Simulation summary

Calculations on Al5MoN4 in P3m1 (no spin) with r2SCAN yield a heat of formation of -1.08 eV atom⁻¹.
With r2SCAN, we obtain for BaPt2Cd7 in P6/mmm a heat of formation of -0.31 eV atom⁻¹.
With PBE, we obtain for FeF₄ in No. 204 a heat of formation of -1.91 eV atom⁻¹.
Calculations on GaLiSiO₄ in No. 82 with PBE yield a heat of formation of -2.34 eV atom⁻¹.
Calculations on kesterite ZnCu₂GeS₄ in No. 82 with PBE yield a heat of formation of -0.46 eV atom⁻¹.
With r2SCAN, we obtain for SrMn2NiP2 in P-3m1 a heat of formation of -0.69 eV atom⁻¹.
With r2SCAN, we obtain for Cu₄Cs₃O₈ in No. 2 a heat of formation of -0.97 eV atom⁻¹.
Calculations on ZnNdSbO in No. 129 with PBE yield a heat of formation of -1.64 eV atom⁻¹.
With r²SCAN+rVV10, we obtain for ReInTl₂O₆ in No. 225 a heat of formation of -1.51 eV atom⁻¹.
With r2SCAN, we obtain for Ti₄CN₃ in No. 139 a heat of formation of -1.73 eV atom⁻¹.
With r2SCAN, we obtain for Pt₃Hf₃Sb₄ in No. 220 a heat of formation of -0.79 eV atom⁻¹.
Calculations on Zr2Ir6B in Fm-3m with PBEsol yield a heat of formation of -0.82 eV atom⁻¹.